First-principles data

We ran PBE0-D3(BJ) on the gas-phase reaction Mg(NMe2)2 → Mg(NMe2) + NMe2 and found that its Mg-N distance to the leaving ligand in the reactant is 1.894 Å, its total Wiberg-Mayer bond order to the leaving ligand is 0.39, its relaxed force constant of the bond that breaks is 267 N/m, its Bader charge on the leaving ligand in the reactant is -0.84 e and its electronic dissociation energy to unrelaxed fragments is 267 kJ/mol.

When the ligand transfer F* + AlCl(CH3)2 → Cl* + AlF(CH3)2, which hands Cl to a top Hf atom (originally bonded to 6 F) on HfF4 in the amorphous phase (1.39 nm² supercell) is calculated with ωB97M-V//r2SCAN+rVV10 (remark: not checked against measurements; a ligand has nearly transferred in the adsorbed state; one site of one small amorphous model), the adsorption energy before reaction (negative if bound) is -1.83 eV.

When the gas-phase EI fragmentation Si2Cl6 + e⁻ → [SiCl3]⁺ + SiCl3 + 2e⁻ is calculated with ωB97M-V//ωB97X-D3(BJ) (remark: not checked against measurements), the thermochemical threshold energy at 0 K is 11.11 eV.

We ran rev-vdW-DF2 on the elementary step cyclo[CH2CH2CH2CH2CH2CH2CHCH]* → cyclo[CH2CH2CH2CHCH2CH2CHCH]* + H* on the Ir(211) surface (remark: this method missed its lab check) and found that its activation barrier from the adsorbed reactant is 0.61 eV and its energy of the transition state relative to the gas-phase reactant is -1.77 eV.

When Al(acac)(CH3)* on Al/Co-terminated CoAl(110) (acac: acetylacetonate) is calculated with r2SCAN+rVV10//rev-vdW-DF2 (remark: the same calculation in rev-vdW-DF2 missed its lab check; the program warned about an electronic state; the slab's lower magnetic state isn't used), the formation energy (against Al(s), CH4(g), H2O(g) and H2(g)) is 2.51 eV.

We ran harmonic transition-state theory on r2SCAN+rVV10//rev-vdW-DF2 on HI_ads + O_ads -> OH_ads + I_ads on NbSi2(10-12) (Si-terminated) (remark: the same calculation in rev-vdW-DF2 missed its lab check on barriers; the surface itself rearranges) and found that its log10 of the forward rate constant in s⁻¹ (200 °C, per site at unit coverages) is 11.5, its log10 of the forward rate constant in s⁻¹ (300 °C, per site at unit coverages) is 11.6, its log10 of the forward rate constant in s⁻¹ (400 °C, per site at unit coverages) is 11.7 and its log10 of the backward rate constant in s⁻¹ (300 °C, per site at unit coverages) is 1.6.

We ran optB88-vdW//rev-vdW-DF2 on CH3C* → CH3* + C* on Al-terminated RuAl(100) (remark: not checked against measurements) and found that its reaction energy (each species adsorbed separately) is -0.18 eV.

We ran ωB97X-D3(BJ) on the initial complex formed between PtCl2(CO) and SiH2Cl2 in the gas phase before the oxidative-addition step that yields PtH(SiHCl2)Cl2(CO) (calculated as a singlet) and found that its entropy at 298 K and 1 bar relative to the separated reactants is -166.4 J/(mol K), its Pt-Cl distance (additional bond between the two reactants) is 2.39 Å, its Pt-Cl Mayer bond order (additional bond between the two reactants) is 0.42, its Cl-Si distance (additional bond between the two reactants) is 2.96 Å, its Cl-Si Mayer bond order (additional bond between the two reactants) is 0.17 and its total Hirshfeld charge on the first reactant's atoms is -0.14 e.